According to LAK on r2SCAN geometries, a Zn atom (bonded to 4 O; 3.40 Å from the defect) at interstitial H (charge +1; as a hydroxyl; nearest metals Ga at 2.4 Å, In at 2.6 Å, Zn at 2.8 Å, Ga at 3.2 Å and Zn at 3.3 Å) in InGaZnO4 in a low-density amorphous state at 4.75 g/cm³ (remark: such values missed their lab check; a learned potential made the glass) has a ⁶⁷Zn quadrupolar coupling constant C_Q of 13.6 MHz.
According to LDA on r2SCAN+rVV10 geometries, a freestanding (10-10)-oriented α-Al2O3 (corundum structure, R-3c) film 8 cation layers thick (indexed on a 4.8 × 4.8 × 13.0 Å cell, 2×1 cell, bare, doped with 2 Mg for Al and 1 O vacancy per 123 Å² cell, dopants in the outermost cation layer) (remark: the same calculation in r2SCAN+rVV10 missed its lab check) has a segregation energy from the film's middle (negative if favorable) of -0.960 eV per Mg.